Calculated properties

## an O vacancy with added N near the interface of amorphous La2O3 on amorphous SiO2, 1.8 Å into the amorphous La2O3 from interface 1
TASK results
remark: one site in one model; shallow levels aren't counted; the passivant doesn't stay bonded at the defect; the defect moves or rebonds away from this site; includes a wider rearrangement of the stack; a more oxidized form may be more stable; its depth differs with its charge
stable charge state at the VBM of amorphous La₂O₃: 5 e
charge state of lowest formation energy at the conduction band minimum of amorphous La₂O₃: -1 e